Simulation summary

BEEF-vdW run on La2NBi (100) (space group P4/nmm), film thickness 9.5 Å finished: computed band gap = 0.49 eV
HSE06 run on Hf2Zr3C5 (100) (space group C2/m), film thickness 14.2 Å finished: computed band gap = 0.00 eV
GGA-PBEsol run on GdDyV2O8 (space group I-4m2) (remark: doubtful) finished: computed band gap = 0.00 eV
LDA run on Sn2Te (space group P2_1/m) finished: computed band gap = 0.00 eV
HSEsol run on Hf2PtPdGe2 (space group Cm) finished: computed band gap = 1.16 eV
HISS+SOC run on SrCuBiSe3 (010) (space group P2_1/m), film thickness 8.2 Å finished: computed band gap = 1.71 eV
HSE06 run on Sr4Sb2N (100) (space group I4/mmm), film thickness 7.5 Å finished: computed band gap = 0.00 eV
HSE06 run on FeRh2Al8, (001) surface slab, approximately 11 Å thick, indexed in the ordered unit cell, with Si on the outermost Al sites finished: computed band gap = 0.00 eV
HISS+SOC run on Zn5S2SeTe2 (space group R3m) finished: computed band gap = 1.31 eV
HSE06 run on SrCaSeS3 (space group Aem2) finished: computed band gap = 1.92 eV
N12-SX run on LaIrPtSi2 (space group P4/nmm), (100) surface, 4.2 Å film finished: computed band gap = 0.00 eV
HISS run on TaSn3S4Se4 (space group Pm), sheet, 2 layers finished: computed band gap = 0.00 eV